Q: What does HSE06 give for an oxygen divacancy in ferroelectric orthorhombic hafnium(IV) oxide (lowest-energy configuration for each charge state) (remark: the pair may not be bound; an unsure charge correction; its two charges lie on unlike sites or axes; not checked against measurements)?
A: The pressure coefficient of the energy separation from the VBM up to the (+4/+2) level is -3 meV/GPa and the ∂(E_CBM − ε(+4/+2))/∂P is 11 meV/GPa.

Task: estimate the DD-r²SCAN result for Ag on Si's site in alpha-quartz SiO2 in P3221 (in its lowest form at each charge) (remark: depends on the cell's size; not checked against measurements).
Answer: pressure coefficient of the energy separation from the VBM up to the (-1/-2) level -71 meV/GPa and ∂(E_CBM − ε(-1/-2))/∂P 200 meV/GPa

Q: What does HSE06 give for a defect pair of substitutional boron on the magnesium site and an oxygen vacancy defect in magnesium monoxide in Fm-3m, No. 225 (lowest-energy configuration for each charge state) (remark: an unsure charge correction; not checked against measurements)?
A: The pressure coefficient of the energy separation from the VBM up to the (+3/+2) level is -27 meV/GPa and the ∂(E_CBM − ε(+3/+2))/∂P is 92 meV/GPa.

Q: What does DD-r²SCAN give for Cu on Al's site in rhombohedral LaAlO3 in R-3c (in its lowest form at each charge) (remark: rough, as the host's stress is far from linear; not checked against measurements)?
A: The pressure coefficient of the energy separation from the VBM up to the (-1/-2) level is 38 meV/GPa and the ∂(E_CBM − ε(-1/-2))/∂P is -47 meV/GPa.

Q: What does HSE06 give for a vacancy of Ge in α-quartz GeO2 in P3121 (in its lowest form at each charge) (remark: depends on the cell's size; not checked against measurements)?
A: The pressure coefficient of the energy separation from the VBM up to the (0/-2) level is -88 meV/GPa and the ∂(E_CBM − ε(0/-2))/∂P is 144 meV/GPa.

Task: estimate the HSE06 result for a defect pair of substitutional lithium on the zinc site and a zinc vacancy defect in wurtzite zinc monoxide (lowest-energy configuration for each charge state) (remark: the pair may not be bound; an unsure charge correction; its two charges lie on unlike sites or axes; not checked against measurements).
Answer: pressure coefficient of the energy separation from the VBM up to the (-2/-3) level 8 meV/GPa and ∂(E_CBM − ε(-2/-3))/∂P 8 meV/GPa

Q: What does HSE06 give for an oxygen–zirconium divacancy in hafnium zirconate in Pc, No. 7 (ordered phase of the alloy, minimum-energy defect configuration at each q) (remark: an unsure charge correction; not checked against measurements)?
A: The pressure coefficient of the energy separation from the VBM up to the (-3/-4) level is 15 meV/GPa and the ∂(E_CBM − ε(-3/-4))/∂P is -4 meV/GPa.